When interstitial F in Dy2O3 in Ia-3 is calculated with DFT-r2SCAN, the distance from the F atom to its nearest neighbour, Dy (charge 0) is 2.32 Å.